formula, space group, case, method, calculated bandgap [eV]
rhombohedral BaCaF₂, No. 166, "(101̄0) face, 7.5 Å film", HSEsol, 0.00